At the EDIP (force field) level, wurtzite carborundum (sheared by +6.75% between the [11-20] and [1-100] axes) shows a total energy per atom referenced to zero strain of 22.08 meV/atom and a shearing stress (τ) of 9.764 GPa.